First-principles data

Calculations on S on O's site next to interstitial Cu in monoclinic HfO2 (P21/c) (charge +2, spin 1/2, on the O site with 3 Hf at a mean 2.08 Å, about C1 symmetry, nucleus: O with 1 Cu at 1.93 Å and 3 Hf at 2.12 to 2.26 Å, 1.93 Å from the atom with the most spin) with HSE06 yield an atomic p spin population ρp (PAW sphere) of 0.069 electrons.
With HSE06, we obtain for the Pd_Zr defect in baddeleyite (ZrO2) (charge +1, spin 1/2, about C1 symmetry, nucleus: O with 1 Pd at 1.97 Å and 3 Zr at 2.18 to 2.32 Å, 3.97 Å from the atom with the most spin) (remark: a lower, rearranged state exists) an atomic p spin population ρp (PAW sphere) of -0.009 electrons.